Computed values

| compound | case | theory | remark | result |
|---|---|---|---|---|
| gaseous HfCpMe3 | name: (cyclopentadienyl)trimethylhafnium | B2GP-PLYP-D3(BJ)//ωB97X-D3(BJ) | not checked against measurements; the ion is at best metastable | adiabatic electron affinity (EA_a) -0.31 eV; vertical photodetachment energy of the anion 0.29 eV |
| gaseous AlF3(NHMe2) | name: (dimethylamine)trifluoroaluminium | PBE0-D3(BJ)//ωB97X-D3(BJ) | not checked against measurements; the ion is at best metastable; a dipole-bound anion wouldn't show in this basis | EA (adiabatic, anion made up of loosely associated fragments) -0.54 eV |
| gaseous AlMe3(PH3) | name: trimethyl(phosphine)aluminium | r2SCAN-D4//ωB97X-D3(BJ) | not checked against measurements; the ion is at best metastable; a dipole-bound anion wouldn't show in this basis | adiabatic electron affinity (EA_a) 0.04 eV |
| gaseous Ge(SMe)3 | name: tris(methanethiolato)germanium | ωB97M-V//ωB97X-D3(BJ) | not checked against measurements | adiabatic electron affinity (EA_a) 2.68 eV |
| gaseous SeF4 | name: selenium tetrafluoride | ωB97M-V//ωB97X-D3(BJ) | - | adiabatic electron affinity (EA_a) 2.27 eV |
| gaseous (CH3)2SiNH | - | ωB97M-V//ωB97X-D3(BJ) | not checked against measurements; the ion is at best metastable | adiabatic electron affinity (EA_a) -0.02 eV |
| gaseous TiF(OH)2 | name: fluorodihydroxotitanium | CCSD(T)//ωB97X-D3(BJ) | not checked against measurements; spin-contaminated | adiabatic electron affinity (EA_a) 0.41 eV; vertical photodetachment energy of the anion 0.99 eV |
| gaseous CH3CF2 | name: 1,1-difluoroethyl radical | r2SCAN-D4//ωB97X-D3(BJ) | this method's mean absolute error is over its lab check's limit | adiabatic electron affinity (EA_a) 0.48 eV |
| gaseous NiPr | name: isopropylnitrene | CCSD(T)//ωB97X-D3(BJ) | - | adiabatic electron affinity (EA_a) 0.32 eV |
| gaseous GeCpMe2 | name: (cyclopentadienyl)dimethylgermanium | ωB97M-V//ωB97X-D3(BJ) | not checked against measurements | adiabatic electron affinity (AEA) for forming the rearranged anion 1.77 eV |
| gaseous GaMe2(NEt2) | name: (diethylamido)dimethylgallium | B2GP-PLYP-D3(BJ)//ωB97X-D3(BJ) | not checked against measurements; the ion is at best metastable | adiabatic electron affinity (EA_a) -0.27 eV; vertical photodetachment energy of the anion 0.53 eV |
| gaseous InMe3(NHMe2) | name: (dimethylamine)trimethylindium | ωB97M-V//ωB97X-D3(BJ) | not checked against measurements; the ion is at best metastable; a dipole-bound anion wouldn't show in this basis | EA (adiabatic, anion made up of loosely associated fragments) -0.34 eV |
| gaseous GaH2(NH2) | name: amidodihydridogallium | PBE0-D3(BJ)//ωB97X-D3(BJ) | not checked against measurements; the ion is at best metastable | adiabatic electron affinity (EA_a) -0.09 eV; vertical photodetachment energy of the anion 0.63 eV |
| gaseous GeMe(OMe)3 | name: trimethoxy(methyl)germane | r2SCAN-D4//ωB97X-D3(BJ) | not checked against measurements; the ion is at best metastable | adiabatic electron affinity (EA_a) -0.19 eV; vertical photodetachment energy of the anion 1.69 eV |
| gaseous SnH3(NEt2) | name: (diethylamido)trihydridotin | r2SCAN-D4//ωB97X-D3(BJ) | not checked against measurements; the ion is at best metastable | adiabatic electron affinity (EA_a) 0.04 eV; vertical photodetachment energy of the anion 1.29 eV |
| gaseous Zr(iPr)Cl2 | name: dichloro(isopropyl)zirconium | ωB97M-V//ωB97X-D3(BJ) | not checked against measurements; a ground state's spin is unsure; spin-contaminated | adiabatic electron affinity (AEA) for forming the rearranged anion 0.90 eV |
| gaseous SnMe3(SiH3) | name: trimethyl(silyl)tin | r2SCAN-D4//ωB97X-D3(BJ) | not checked against measurements; the ion is at best metastable | adiabatic electron affinity (EA_a) -0.07 eV; vertical photodetachment energy of the anion 1.02 eV |
| gaseous c-C5F8 | name: octafluorocyclopentene | PBE0-D3(BJ)//ωB97X-D3(BJ) | this method's mean absolute error is over its lab check's limit | adiabatic electron affinity (EA_a) 0.87 eV |
| gaseous (CH3)3SiOSi(CH3)2OSi(CH2)(CH3)2 | - | ωB97M-V//ωB97X-D3(BJ) | not checked against measurements | adiabatic electron affinity (EA_a) 1.40 eV |
| gaseous Mo(C2Me2)(CO)3 | name: (2-butyne)tricarbonylmolybdenum | ωB97M-V//ωB97X-D3(BJ) | not checked against measurements | adiabatic electron affinity (EA_a) 1.68 eV |
| gaseous Ta(OMe)3 | name: trimethoxotantalum | r2SCAN-D4//ωB97X-D3(BJ) | not checked against measurements; the ion is at best metastable | adiabatic electron affinity (EA_a) -0.26 eV; vertical photodetachment energy of the anion 0.36 eV |
| gaseous SbCl(OEt) | name: chloro(ethoxo)antimony | ωB97M-V//ωB97X-D3(BJ) | not checked against measurements | adiabatic electron affinity (EA_a) 1.54 eV |
| gaseous H3PO4 | name: phosphoric acid | ωB97M-V//ωB97X-D3(BJ) | not checked against measurements; the ion is at best metastable | adiabatic electron affinity (EA_a) -0.15 eV; vertical photodetachment energy of the anion 0.38 eV |
| gaseous nPrSH | name: 1-propanethiol | CCSD(T)//ωB97X-D3(BJ) | not checked against measurements; the ion is at best metastable | EA (adiabatic, anion made up of loosely associated fragments) -0.65 eV; vertical detachment energy of the anion (weakly bound fragments) 2.43 eV |
| gaseous SiHNH | - | ωB97M-V//ωB97X-D3(BJ) | not checked against measurements | adiabatic electron affinity (EA_a) 1.71 eV |
| gaseous NtBu | name: tert-butylnitrene | CCSD(T)//ωB97X-D3(BJ) | - | adiabatic electron affinity (EA_a) 0.32 eV |
| gaseous C6H7N2 (SMILES [NH]c1ccc(N)cc1) | - | ωB97M-V//ωB97X-D3(BJ) | not checked against measurements | adiabatic electron affinity (EA_a) 1.16 eV |
| gaseous BCl2(NSi2H6) | name: dichloro(disilylamino)borane | CCSD(T)//ωB97X-D3(BJ) | not checked against measurements; the ion is at best metastable | adiabatic electron affinity (EA_a) 0.02 eV; vertical photodetachment energy of the anion 1.76 eV |
| gaseous mmp | name: 1-methoxy-2-methyl-2-propoxyl radical | ωB97M-V//ωB97X-D3(BJ) | - | adiabatic electron affinity (EA_a) 1.93 eV |
| gaseous Cl | name: chlorine atom | ωB97M-V//ωB97X-D3(BJ) | not checked against measurements | adiabatic electron affinity (EA_a) 3.59 eV |
| gaseous Mo(iPrCp)H2 | name: dihydrido(isopropylcyclopentadienyl)molybdenum | r2SCAN-D4//ωB97X-D3(BJ) | not checked against measurements; a ground state's spin is unsure | adiabatic electron affinity (EA_a) 1.10 eV; vertical photodetachment energy of the anion 1.26 eV |
| gaseous IrI | name: iridium monoiodide | r2SCAN-D4//ωB97X-D3(BJ) | not checked against measurements; a ground state's spin is unsure | adiabatic electron affinity (EA_a) 2.04 eV |